{"formula": "Fe4PdPtB4", "sg": "P4/m", "xc": "DFT-HSE06", "magnetic moment [μB per atom]": 1.24}
{"formula": "Zr₃VN₄", "sg": "No. 221", "xc": "DFT-PBEsol", "remark": "not the ground state", "magnetic moment [μB per atom]": 0.22}
{"formula": "FeNi₆(100) surface", "sg": "No. 139", "case": "3.7 Å thin film", "xc": "DFT-PBEsol", "remark": "doubtful", "magnetic moment [μB per atom]": 1.02}
{"formula": "MnFe₂Ni₃(110) surface", "sg": "No. 38", "case": "4.9 Å thin film", "xc": "DFT-r2SCAN", "magnetic moment [μB per atom]": 2.09}
{"formula": "HfTiCoIn", "sg": "P4mm", "xc": "DFT-HSE06", "remark": "doubtful", "magnetic moment [μB per atom]": 0.36}
{"formula": "Fe₅Ni", "case": "(010) surface slab, ~15 Å slab cut parallel to {110} of the cubic parent structure, with Mn occupying the outermost Fe sites", "xc": "DFT-HSE06", "remark": "doubtful: the result may owe much to the strain of another method's geometry", "magnetic moment [μB per atom]": 2.64}
{"formula": "Mn₃Ir(111) surface", "sg": "No. 221", "case": "6.2 Å thin film", "xc": "DFT-HSE06", "remark": "doubtful: the run may have ended in a false, metastable or unconverged electronic or spin state", "magnetic moment [μB per atom]": 1.87}
{"formula": "Cs₂Rb₂RhO₄", "sg": "No. 8", "xc": "DFT-r2SCAN", "magnetic moment [μB per atom]": 0.33}
{"formula": "Ca₅MnP₄(010) surface", "sg": "No. 8", "case": "6.1 Å thin film", "xc": "DFT-PBEsol", "remark": "not the ground state", "magnetic moment [μB per atom]": 0.43}
{"formula": "MnS2O6F2", "sg": "P-3", "case": "sheet, 3 layers", "xc": "r²SCAN+rVV10", "magnetic moment [μB per atom]": 0.45}
{"formula": "FeBi₂(101) surface", "sg": "No. 140", "case": "4.4 Å thin film", "xc": "HSE12", "magnetic moment [μB per atom]": 1.06}
{"formula": "YNiF5", "sg": "C2/c", "xc": "DFT-PBEsol", "remark": "not the ground state", "magnetic moment [μB per atom]": 0.29}
{"formula": "Sc₂CrF₈(110) surface", "sg": "No. 12", "case": "5.1 Å thin film", "xc": "PBEsol+U", "magnetic moment [μB per atom]": 0.36}
{"formula": "Heusler DyPd₂In", "xc": "PBEsol+SOC", "magnetic moment [μB per atom]": 1.19}
{"formula": "VSnS₂Se₂", "sg": "No. 6", "case": "nanosheet, 2-layer slab", "xc": "r²SCAN+D3(BJ)", "magnetic moment [μB per atom]": 0.18}
{"formula": "FeRh₃Al₂", "sg": "No. 123", "xc": "N12", "magnetic moment [μB per atom]": 0.66}